Calculated properties

tetragonal PrTaTe (P4/nmm, no. 129); HSE03; calculated band gap: 0.00 eV
tetragonal TiNbRu4Al2 (P4/mmm, no. 123), superlattice period 2 + 2; PBE; ΔHf: -0.66 eV per atom
SnBiSbS4, nanosheet, two monolayers stacked with a 180° twist, sulfur above deeper-lying sulfur; PBE0@PBE (remark: doubtful); ionization potential (IP): 6.31 eV
rhombohedral Hf2TaNbC2N2 (R3m, no. 160), superlattice period 1 + 1; PBE; density ρ: 12.28 g cm⁻³; mean NN distance: 2.241 Å; lattice parameter a: 3.192 Å; cell length c: 31.40 Å; average distance from Nb to its 6 nearest neighbors: 2.256 Å; average distance from Ta to its 6 nearest neighbors: 2.242 Å
monoclinic HfTiBC (Pc, no. 7), superlattice period 2 + 2; PBEsol; average distance from B to its 2 nearest neighbors: 1.753 Å; average distance from C to its 2 nearest neighbors: 1.678 Å
hexagonal NiPd (P-6m2, no. 187), superlattice period 1 + 1; PBEsol; DOS near EF (about ±0.4 eV): 1.585 states/eV per atom; spin polarisation in the vicinity of the Fermi level: -69.27 %; maximum local spin moment: 0.868 μ_B
monoclinic HfZrCoP (Pm, no. 6), superlattice period 1 + 1; PBE; average distance from Zr to its 7 nearest neighbors: 2.737 Å; average distance from Hf to its 7 nearest neighbors: 2.735 Å
CuAl2S4, nanosheet, 2L, θ = 0°, S aligned over a deeper S atom; PBE+D3(BJ); lattice parameter a: 3.549 Å; mean NN distance: 2.262 Å; separation of the outermost nuclei along the surface normal: 20.93 Å; distance between the centres of the two layers: 11.82 Å
tetragonal YPtZn (I4mm, no. 107); PBE; DOS near EF (about ±0.4 eV): 0.401 states/eV per atom
monoclinic Co4NiCu3 (P2, no. 3); MACE-MPA-0 (machine-learned potential); Voigt–Reuss–Hill shear modulus: 82.87 GPa; isotropic Young's modulus in the Voigt–Reuss–Hill (VRH) scheme: 215.0 GPa; VRH Poisson's ratio: 0.297; aggregate compressional wave velocity VP: 5.682 km/s; polycrystalline shear wave velocity: 3.051 km/s; Debye temperature from elastic constants: 451.9 K
trigonal HfTaNbC3 (P3m1, no. 156); WC; DOS near EF (about ±0.4 eV): 0.282 states/eV per atom
MnFeNi2Ge2 (P-6m2), 2 + 2 superlattice; optB86b-vdW; DOS near EF (about ±0.4 eV): 0.834 states/eV per atom; spin polarisation in the vicinity of the Fermi level: -34.98 %; maximum local spin moment: 2.777 μ_B
Zr2TaNbC2N2 (Pm), 1 + 1 superlattice; PBEsol; DOS near EF (about ±0.4 eV): 0.311 states/eV per atom
monoclinic Al2Ga2P2AsSb (Cm, no. 8), superlattice period 2 + 2; PBEsol; hole effective mass (harmonic mean over directions): 0.187 m_e
tetragonal SrLaPd4Ge4 (P4/mmm, no. 123), superlattice period 1 + 1; PET-OMat-S (machine-learned potential); mean atomic volume: 20.1 Å³ per atom
SnSSe, nanosheet, bilayer, 180° twist, S on top of S; r2SCAN+D3(BJ); bilayer E_bind per unit area: 0.270 J m⁻²